Simulation summary

amorphous HfO2 with 6.7 OH per nm², reaction O-H* + HfCl4 → O-HfCl3* + HCl at a full inhibitor layer of CF3C2H4SH (bound by CF3C2H4SH + OH* → C3H4SF3* + H2O; 3.3 per nm²), 1.19 nm² cell by HSE06-D3(BJ)//r2SCAN+rVV10 (remark: not checked against measurements; one patch of a glass that a learned potential made) => reaction energy to the adsorbed products, relative to the separated reactants -1.04 eV
bare cubic TaN(100), distorted, MoO2Br2 adsorbed, 1.54 nm² slab cell, gas phase at 10 Pa by transition-state theory on rev-vdW-DF2//r2SCAN+rVV10 (remark: not checked against measurements; its electronic state is in doubt; the ideal slab's distortion is peculiar to this cell) => base-10 logarithm of the equilibrium fractional coverage of the intact adsorbate at 250 °C, without reactions 0.0
bare Co(0001), reaction MoCl5 → MoCl5* (between the inhibitors) at a full inhibitor layer of butanal (bound by butanal → C4H7O* + ½ H2; 6.1 per nm²), less one molecule per cell,, 1.47 nm² cell by optB88-vdW//r2SCAN+rVV10 (remark: not checked against measurements; the adsorbed precursor is ionized, so this holds only at about one per cell; the inhibitors move aside, over an unknown barrier; the reference layer relaxed to a lower form; the top may be a constrained point on the way into the layer) => energy barrier with respect to the adsorbed state 0.60 eV
amorphous WO3 slab with a surface OH density of 4.1 per nm², modeling the native oxide on tungsten, bis(ethylcyclopentadienyl)ruthenium adsorbed on a full inhibitor layer of 3-hexyne (bound by hexyne + H* → C6H11*; 2.7 per nm²), 1.46 nm² supercell by rev-vdW-DF2//r2SCAN+rVV10 (remark: not checked against measurements; one patch of a glass that a learned potential made) => adsorption energy for molecular (undissociated) adsorption, negative if favourable -0.72 eV
amorphous InGaZnO4 with 6.9 OH per 100 Å² of surface, reaction O-H* + Hf(MeCp)2Me(OMe) → O-Hf(MeCp)2Me* + MeOH (Hf(MeCp)2Me(OMe) = methoxo(methyl)bis(methylcyclopentadienyl)hafnium), 1.16 nm² supercell by HSE06-D3(BJ)//r2SCAN+rVV10 (remark: r2SCAN+rVV10 missed its lab check on barriers; one patch of a glass that a learned potential made; the slab has a lower form) => energy barrier with respect to the adsorbed state 0.56 eV, transition-state energy referenced to the reactants at infinite separation -1.10 eV
bare Mo(110), reaction Si(OH)(OtBu)3 → Si(OH)(OtBu)2* + OtBu* (Si(OH)(OtBu)3 = tris(tert-butoxy)(hydroxy)silane) at a full inhibitor layer of butanethiol (bound by BuSH → C4H9S* + ½ H2; 5.9 per nm²), 1.54 nm² cell by r2SCAN+rVV10 (remark: not checked against measurements; a structure isn't fully relaxed; a surface atom is drawn up, over an unknown barrier; from a constrained structure, not a true saddle) => transition-state energy referenced to the reactants at infinite separation 9.94 eV, energy barrier with respect to the adsorbed state 10.58 eV, change in transition-state energy on inhibition, inhibited minus uninhibited, most favourable site on each surface 11.62 eV
amorphous Al2O3 with 7.2 OH per nm², reaction O-H* + AlMe2(OiPr) → O-AlMe2* + iPrOH (AlMe2(OiPr) = isopropoxodimethylaluminium) at a full inhibitor layer of aniline (bound by aniline + OH* → C6H6N* + H2O; 4.5 per nm²), less one molecule per cell,, 1.11 nm² cell, gas at 10 Pa by transition-state theory on ωB97M-V//r2SCAN+rVV10 (remark: not checked against measurements; from a constrained structure, not a true saddle; one patch of a glass that a learned potential made; the slab has a lower form; the top may be a constrained point on the way into the layer; with estimated vibrations) => log10(k/s⁻¹) from the adsorbed state at 250 °C 2.3
bare TiN(100) slab, reaction MoCl5 → MoCl4* + Cl* at a full inhibitor layer of imidazole (bound by imidazole → C3H3N2* + ½ H2; 3.9 per nm²), 1.78 nm² slab cell, gas phase at 10 Pa by transition-state theory on rev-vdW-DF2//r2SCAN+rVV10 (remark: not checked against measurements; from a constrained structure, not a true saddle; other bonds change too; the product can fall back, so it assumes a further step that takes 1 s; with estimated vibrations) => log10 of the site-normalised net rate (s⁻¹) at 250 °C, parallel reactions not considered 1.9, log10 of the site-normalised net rate (s⁻¹) at 400 °C, parallel reactions not considered -1.9, log10 of the site-normalised net rate (s⁻¹) at 550 °C, parallel reactions not considered -4.2
hydroxylated m-ZrO2(-111) with 4.5 bridging OH/nm², reaction O-H* + Mo(cht)(CO)3 → O-Mo(CO)3(cht·H)* (Mo(cht)(CO)3 = tricarbonyl(cycloheptatriene)molybdenum), 1.33 nm² supercell by r2SCAN+rVV10 => r(H–C) for the bond formed, product structure 1.10 angstrom, r(Mo–O) for the bond formed, product structure 2.05 angstrom
Si(110), with one H on each top Si atom, reaction Si-H* + HfCl4 → Si-HfCl3* + HCl, 1.25 nm² cell by ωB97M-V//r2SCAN+rVV10 (remark: r2SCAN+rVV10 missed its lab check on barriers) => energy barrier with respect to the adsorbed state 2.21 eV, transition-state energy referenced to the reactants at infinite separation 1.75 eV
clean W(110) surface, reaction Hf(NMe2)4 → C8H23HfN4* + H* (by C-H scission; Hf(NMe2)4 = tetrakis(dimethylamido)hafnium) at a full inhibitor layer of (dimethylamino)dimethyl(3,3,3-trifluoropropyl)silane (bound by SiMe2(C2H4CF3)(NMe2) → SiC6H13NF3* + CH3*; 1.3 per nm²), less one molecule per cell,, 1.48 nm² supercell by r2SCAN+rVV10 (remark: not checked against measurements) => transition-state energy referenced to the reactants at infinite separation -2.55 eV, energy barrier with respect to the adsorbed state 0.39 eV, change in transition-state energy on inhibition, inhibited minus uninhibited, most favourable site on each surface 1.07 eV, reaction energy to the adsorbed products, relative to the separated reactants -3.84 eV
Si(100)-(2×1), with one NH2 and one H on each dimer, and every NH2 on the same side of the row versus methylated amorphous SiO2 (a model of SiOCH), with 2.8 Si-CH3 and 1.4 OH per nm², initial uptake of tricarbonyl(2,3-dimethylbutadiene)ruthenium with no inhibitor, precursor pressure at the surface 10 Pa by transition-state theory on optB88-vdW//r2SCAN+rVV10 (no better than guessing on published processes) (remark: r2SCAN+rVV10 missed its lab check on sticking probabilities; first steps on ideal surfaces, not a film's selectivity; one patch of a glass that a learned potential made; the limits are for a further step that takes 1 s or no time; the slab may have a lower form; this approach missed its lab check on selectivity; uptake on SiOCH may be too low) => lower bound on the base-10 logarithm of the ratio of uptake rates on nitrided Si and on SiOCH at 250 °C -3.4, lower bound on the base-10 logarithm of the ratio of uptake rates on nitrided Si and on SiOCH at 350 °C -2.5, upper bound on log10 of the nitrided Si to SiOCH uptake-rate ratio at 250 °C -1.5, upper bound on log10 of the nitrided Si to SiOCH uptake-rate ratio at 350 °C 0.0